At the PBE0-D3(BJ)//ωB97X-D3(BJ) level, the appearance of H⁺ from gaseous AsH2 under electron impact (co-products: AsH + 2 e⁻) (remark: not checked against measurements) shows a thermochemical threshold energy at 0 K of 16.51 eV. According to r²SCAN-D4//ωB97X-D3(BJ), the dissociative attachment of a free electron to TiClBr (gas phase, products TiBr⁻ and Cl) (remark: not checked against measurements) has a thermochemical threshold energy at 0 K of 4.05 eV. According to ωB97M-V//ωB97X-D3(BJ), the gas-phase dissociative ionization e⁻ + ZrH2F2 → ZrHF2⁺ + H + 2 e⁻ (remark: not checked against measurements) has a thermochemical threshold energy at 0 K of 10.84 eV. At the PBE0-D3(BJ)//ωB97X-D3(BJ) level, the dissociative attachment of a free electron to SnCl3(NCO) (gas phase, products SnCl2(NCO)⁻ and Cl) (remark: not checked against measurements) shows a thermochemical threshold energy at 0 K of -0.57 eV. At the ωB97M-V//ωB97X-D3(BJ) level, dissociative ionization of gas-phase GaCl3(NH3) by electron impact to give GaCl2(NH3)⁺ + Cl + 2e⁻ (remark: not checked against measurements) shows a thermochemical threshold energy at 0 K of 11.13 eV. At the B2GP-PLYP-D3(BJ)//ωB97X-D3(BJ) level, the gas-phase dissociative ionization e⁻ + AlF3(py) → AlF2(py)⁺ + F + 2 e⁻ (py: pyridine) (remark: not checked against measurements) shows a thermochemical threshold energy at 0 K of 12.65 eV. According to CCSD(T)//ωB97X-D3(BJ), the gas-phase dissociative ionization e⁻ + Al(iPr)Cl2 → Al(iPr)Cl + Cl⁺ + 2 e⁻ (remark: not checked against measurements) has a thermochemical threshold energy at 0 K of 17.98 eV. At the PBE0-D3(BJ)//ωB97X-D3(BJ) level, the gas-phase ion-pair formation e⁻ + SiBr(NMe2) → Si(NMe2)⁺ + Br⁻ + e⁻ (remark: not checked against measurements) shows a thermochemical threshold energy at 0 K of 7.06 eV. At the B2GP-PLYP-D3(BJ)//ωB97X-D3(BJ) level, dissociative ionization of gas-phase MgH(NH2) by electron impact to give Mg(NH2)⁺ + H + 2e⁻ (remark: not checked against measurements) shows a thermochemical threshold energy at 0 K of 10.00 eV. According to r²SCAN-D4//ωB97X-D3(BJ), the dissociative attachment of a free electron to InF2I (gas phase, products InFI⁻ and F) (remark: not checked against measurements) has a thermochemical threshold energy at 0 K of 1.23 eV. According to r²SCAN-D4//ωB97X-D3(BJ), the gas-phase dissociative electron attachment e⁻ + WCl5(NHMe2) → WCl4(NHMe2)⁻ + Cl (remark: not checked against measurements) has a thermochemical threshold energy at 0 K of 1.07 eV. At the PBE0-D3(BJ)//ωB97X-D3(BJ) level, the gas-phase dissociative ionization e⁻ + GeF(dmamp) → Ge(dmamp) + F⁺ + 2 e⁻ (dmamp: 1-dimethylamino-2-methyl-2-propoxo) (remark: not checked against measurements) shows a thermochemical threshold energy at 0 K of 22.97 eV. According to PBE0-D3(BJ)//ωB97X-D3(BJ), the gas-phase dissociative electron attachment e⁻ + SiEt(NMe2)3 → Si(NMe2)3 + C2H5⁻ (remark: not checked against measurements) has a thermochemical threshold energy at 0 K of 3.94 eV. At the B2GP-PLYP-D3(BJ)//ωB97X-D3(BJ) level, the W(CO)3(PH3)⁺ + CO + 2e⁻ channel in electron ionization of gas-phase W(CO)4(PH3) (remark: not checked against measurements) shows a thermochemical threshold energy at 0 K of 9.70 eV. At the ωB97M-V//ωB97X-D3(BJ) level, the gas-phase ion-pair formation e⁻ + Ru(CO)2(CNMe) → Ru(CO)2⁺ + CNMe⁻ (as loosely held pieces) + e⁻ (CNMe: methyl isocyanide) (remark: not checked against measurements; unsure, as CCSD(T) disagrees) shows a thermochemical threshold energy at 0 K of 9.21 eV. At the B2GP-PLYP-D3(BJ)//ωB97X-D3(BJ) level, the gas-phase dissociative electron attachment e⁻ + SiMe2(OH)2 → SiMe2(OH)⁻ + OH (remark: not checked against measurements) shows a thermochemical threshold energy at 0 K of 4.85 eV.